Calculated properties

Ba2AlV2F11 (P32) / r²SCAN+U / electron density of states mass: 0.71 m_e / effective density of conduction states at 300 K: 1.5e+19 per cm³ / distance to the next conduction band of its spin: 0.17 eV / distance to the conduction bottom of the other spin: 0.18 eV / hole density of states mass: 24 m_e / effective density of valence states at 300 K: 2.9e+21 per cm³
ordered Rb0.5K0.5InBr2 (P2/m) / r²SCAN+rVV10 / electron density of states mass: 0.46 m_e / effective density of conduction states at 300 K: 7.7e+18 per cm³ / distance to the next conduction band: 0.61 eV / hole mass: 4.3 m_e / hole density of states mass: 6.4 m_e / effective density of valence states at 300 K: 4.1e+20 per cm³
IrCdTlH6 (P312) / DFT-r2SCAN / electron density of states mass: 0.72 m_e / effective density of conduction states at 300 K: 1.5e+19 per cm³ / distance to the next conduction band: 2.94 eV / hole mass: 0.81 m_e / hole density of states mass: 2.6 m_e / effective density of valence states at 300 K: 1.1e+20 per cm³
Ba2Hg(BO3)2 (C2/m) / DFT-r2SCAN / electron density of states mass: 0.62 m_e / effective density of conduction states at 300 K: 1.2e+19 per cm³ / distance to the next conduction band: 2.67 eV / hole mass: 1.4 m_e / hole density of states mass: 5.1 m_e / effective density of valence states at 300 K: 2.9e+20 per cm³